the (11-20) rhombohedral SnGeSeTe surface in R3m (4.2 Å film) was studied in DFT-PBEsol, where its CBM depth below vacuum equals 3.91 eV.